Computed values

TASK predicts that substitutional Ga on the Si site near the interface of SiO2 on the polar faces of Al0.25Ga0.75N (d = 6.0 Å into a-SiO2 from the metal-polar (0001) Al0.25Ga0.75N interface (#1), 4 O nearest neighbours) (remark: one site in one model; shallow levels aren't counted; includes a wider rearrangement of the stack) has a q (E_VBM ≤ E_F ≤ E_CBM, Al0.25Ga0.75N) of -1 e. HISS gives a •N≡Al2Ga dangling bond with an added H, near the interface of Si3N4 on polar-face Al0.25Ga0.75N (at a depth of 1.0 Å in Al0.25Ga0.75N, measured from interface 2 between its N face (000-1) and Si3N4) (remark: one site in one model; shallow levels aren't counted; a lower structure may be missing) a q (E_VBM ≤ E_F ≤ E_CBM, Al0.25Ga0.75N) of 0.00 e.